{"formula": "monoclinic HfO2", "case": "O_{i}, total magnetization (μB): 0 for q = 0, 1 for q = -1", "xc": "hybrid DFT (HSE06)", "remark": "a lower electronic state was found; one charge is never the lowest (negative U); such values missed their lab check", "relaxation energy in charge state 0, from the equilibrium geometry of charge state -1 [eV]": 2.91}